Mg₆Ga₃Si₂Ge (No. 5), -2.4% (001) biaxial strain, out-of-plane dimension fixed; PET-OMAD-S (machine-learned potential) (remark: without LO-TO splitting); highest Γ-point phonon frequency: 350 cm-1